Simulation summary

| formula | symmetry | case | theory | remark | result |
|---|---|---|---|---|---|
| 4H-SiC | P63mc | Cl on C's site next to a vacancy of C | HSE06 | Cl_C–v_C(+4) may not be converged | total magnetic moment in charge state +4 1 μ_B |
| zirconium orthosilicate | I4$_1$/amd | neutral missing Zr atom (V$_\text{Zr}$), μ_Zr at the Zr-rich limit | r²SCAN | - | unrelaxed defect formation energy 20.99 eV; change in net magnetic moment 2 μ_B |